First-principles data

[r²SCAN+U+rVV10] BiTiSiO₅ (P2₁/c, No. 14): formation energy = -2.62 eV/atom
[r²SCAN+U+rVV10] BaNi₂Fe₈O₁₃(TeO₃)₂ (R3, No. 146): density = 5.24 g/cm³, energy above competing phases = 55 meV/atom
[r2SCAN] Sr3Sc3Sb4 (C2/m) (remark: the magnetic order is undecided): largest atomic moment = 0.64 μB, magnetisation = 0.11 T, size of the spin polarisation at Fermi level = 63 %, lead of parallel spins over the best other order = 0.0 meV per magnetic atom
[r2SCAN] NbWS₄ (P-6m2, No. 187): magnetic moment = 0.00 μB/atom
[r2SCAN] HfFeSi (P-62m, No. 189): formation energy = -0.67 eV/atom
[r²SCAN+rVV10] Cd₂TeSe (P-4m2, No. 115): formation energy = -0.61 eV/atom
[r²SCAN+rVV10] Fe₂ScSbS₅ (P2₁/m, No. 11): largest atomic moment = 3.15 μB, magnetisation = 0.00 T, lead of parallel spins over the best other order = -186 meV per magnetic atom
[r2SCAN] CaY₄ON₄ (I4/m, No. 87): volume = 14.6 Å³/atom